Simulation summary

Ca3GeO (space group Pnma), Ge 3d core level, reference: germanium, in space group 227
functional: r2SCAN meta-GGA
binding energy from the valence band top: 28.14 eV
binding energy shift: -1.22 eV
initial state part of the shift: -1.32 eV
screening part of the shift: 0.10 eV

TiSn9O20 (space group C2/m, No. 12), at 300 K
functional: r2SCAN meta-GGA
lattice thermal conductivity within one 100 nm grain (a): 14 W/(m K)
lattice thermal conductivity within one 100 nm grain (b): 13 W/(m K)
lattice thermal conductivity within one 100 nm grain (c): 12 W/(m K)